DFT results

r²SCAN gives Hg [P6/mmm] an elastic modulus c11 of 28.5 GPa, an elastic modulus c12 of 21.1 GPa, an elastic modulus c13 of 11.8 GPa, an elastic modulus c33 of 33.0 GPa and an elastic modulus c44 of 0.7 GPa.
r²SCAN gives tetragonal Sc₅P₄Se [I4/m] an elastic modulus c16 of 16.9 GPa.
r²SCAN gives hexagonal Ca₂PdIn₃ [P6₃/mmc] an elastic modulus c11 of 101 GPa, an elastic modulus c12 of 40.4 GPa, an elastic modulus c13 of 32.7 GPa, an elastic modulus c33 of 125 GPa and an elastic modulus c44 of 36.8 GPa.
r2SCAN+U gives monoclinic CsMnP₄O₁₂ [P2₁] an elastic modulus c44 of 25.3 GPa, an elastic modulus c55 of 30.1 GPa, an elastic modulus c66 of 24.4 GPa, an elastic modulus c15 of 7.0 GPa, an elastic modulus c25 of 1.0 GPa and an elastic modulus c35 of 10.1 GPa.
r²SCAN predicts that rhombohedral La₂Ni₃Ir [R-3m] has an elastic modulus c11 of 173 GPa, an elastic modulus c12 of 111 GPa, an elastic modulus c13 of 102 GPa, an elastic modulus c33 of 182 GPa, an elastic modulus c44 of 38.6 GPa and an elastic modulus c14 of 6.6 GPa.
r²SCAN predicts that hexagonal Zr₅BBi₃ [P6₃/mcm] has an elastic modulus c11 of 196 GPa, an elastic modulus c12 of 70.3 GPa, an elastic modulus c13 of 59.3 GPa, an elastic modulus c33 of 201 GPa and an elastic modulus c44 of 60.9 GPa.
r²SCAN predicts that monoclinic Ba₂La₂Ge₄O₁₃ [C2/c] has an elastic modulus c46 of -2.7 GPa.
r²SCAN predicts that orthorhombic In₂SnO₅ [Pnma] has an elastic modulus c44 of 55.7 GPa, an elastic modulus c55 of 53.2 GPa and an elastic modulus c66 of 95.3 GPa.
r²SCAN gives AgMnTiS4 [Imma] an elastic modulus c44 of 30.7 GPa, an elastic modulus c55 of 29.1 GPa and an elastic modulus c66 of 8.9 GPa.
r²SCAN predicts that orthorhombic Sr₄CuAu₃ [Pmm2] has an elastic modulus c44 of 23.0 GPa, an elastic modulus c55 of 19.7 GPa and an elastic modulus c66 of 20.9 GPa.
r2SCAN+rVV10 predicts that triclinic C₁₂H₈CoN₈ [P-1] has an elastic modulus c11 of 23.3 GPa, an elastic modulus c12 of 11.0 GPa, an elastic modulus c13 of 9.4 GPa, an elastic modulus c22 of 30.0 GPa, an elastic modulus c23 of 17.2 GPa and an elastic modulus c33 of 35.4 GPa.
r²SCAN gives tetragonal ScMnAsO [P4/nmm] an elastic modulus c11 of 165 GPa, an elastic modulus c12 of 62.2 GPa, an elastic modulus c13 of 49.6 GPa, an elastic modulus c33 of 123 GPa, an elastic modulus c44 of 6.8 GPa and an elastic modulus c66 of 68.1 GPa.
r²SCAN predicts that tetragonal Sc₂MgZrO [P4/mmm] has an elastic modulus c11 of 163 GPa, an elastic modulus c12 of 70.0 GPa, an elastic modulus c13 of 65.2 GPa, an elastic modulus c33 of 183 GPa, an elastic modulus c44 of 66.7 GPa and an elastic modulus c66 of 80.7 GPa.
r²SCAN gives triclinic Hf₇S₁₂ [P-1] an elastic modulus c45 of -0.7 GPa, an elastic modulus c46 of 0.0 GPa and an elastic modulus c56 of -0.4 GPa.
r²SCAN gives orthorhombic ScFeAl₄ [Pmma] an elastic modulus c44 of 86.3 GPa, an elastic modulus c55 of 71.7 GPa and an elastic modulus c66 of 93.5 GPa.
r²SCAN predicts that orthorhombic AgPtRhO₄ [Imma] has an elastic modulus c44 of 53.5 GPa, an elastic modulus c55 of 46.8 GPa and an elastic modulus c66 of 27.0 GPa.